Simulation summary

1. decomposition SiH₂F* → SiH₂* + F* over Ni-terminated δ-Ni₂Si(100), indexed with b < a < c: harmonic transition-state theory on RPBE//rev-vdW-DF2 log10 of the rate constant of the forward reaction in s⁻¹ at 200 °C -1.0, log10 of the rate constant of the forward reaction in s⁻¹ at 300 °C 1.5, log10 of the rate constant of the forward reaction in s⁻¹ at 400 °C 3.2, log10 of the site-normalized backward rate constant in s⁻¹ at unit coverages, 300 °C 9.0
2. gas-phase silylation Nb((CH3)3CN)(N(CH3)2)3 + SiH4 → Nb((CH3)3CN)(N(CH3)2)2(SiH3) + HN(CH3)2: ωB97X-D3(BJ) r_Nb–Si (new bond in product 1) 2.62 Å, MBO(Nb–Si) for the new bond in the first product 0.87, q_Nb (Hirshfeld, product 1) 0.67 e, H-N bond length in the second product (bond formed by the reaction) 1.01 Å, Mayer's bond order for the new hydrogen-nitrogen bond in the second-listed product 0.98
3. anatase TiO2 with 1 Si for Ti in 8 formula units, (001) film at -2% biaxial strain, space group P-42m, the ideal anatase cell's axes a ≤ b, single domain at 0 K and fixed strain: PBEsol (remark: the same calculation in r2SCAN+rVV10 missed its lab check) mean static dielectric constant ε_0 30.5, static relative permittivity along the film normal 25.8, static dielectric constant ε_0 in the a direction 32.9, static κ along the b axis 32.9, static dielectric constant along c 25.8
4. gas-phase DEA channel Mo(CF₃)F₅ + e⁻ → MoF₅⁻ + CF₃: B2GP-PLYP-D3(BJ)//ωB97X-D3(BJ) (remark: not checked against measurements) 0 K thermochemical limit for the reaction -2.34 eV